- tetragonal Ca2Mg3Y (space group P4/mmm), substitutional zinc impurity at the magnesium site (14-fold site), 1 in 12: vdW-DF-cx mean density of states in a window of roughly ±0.4 eV centred on E_F 0.900 states/eV per atom
- tetragonal Sc12ZnIn3 (space group P4/mmm): SCAN+rVV10 mean density of states in a window of roughly ±0.4 eV centred on E_F 1.385 states/eV per atom
- orthorhombic AuBiOS (space group Cmme), substitutional tin impurity at the bismuth site, 1 in 8: HISS mean density of states in a window of roughly ±0.4 eV centred on E_F 0.098 states/eV per atom
- TaIrCo4 (space group F-43m): HSE06 hybrid DFT (remark: doubtful: the run may have ended in a false, metastable or unconverged electronic or spin state) mean density of states in a window of roughly ±0.4 eV centred on E_F 0.500 states/eV per atom, degree of spin polarisation around E_F -75.34 %
- hexagonal BaRh2In9 (space group P6/mmm): r²SCAN+SOC mean density of states in a window of roughly ±0.4 eV centred on E_F 0.257 states/eV per atom
- RuN2 (space group Pnnm), In substituting for Ru, 1 in 8: OFR2 mean density of states in a window of roughly ±0.4 eV centred on E_F 0.362 states/eV per atom
- HfFe4Pd (space group F-43m): r2SCAN meta-GGA mean density of states in a window of roughly ±0.4 eV centred on E_F 0.678 states/eV per atom, degree of spin polarisation around E_F -56.41 %, largest local spin magnetic moment μ_spin 2.650 μ_B
- trigonal Nb2W2CN3 (space group P3m1), substitutional titanium impurity at the niobium site (site 1 of 4), 25% Ti: r²SCAN+SOC mean density of states in a window of roughly ±0.4 eV centred on E_F 0.218 states/eV per atom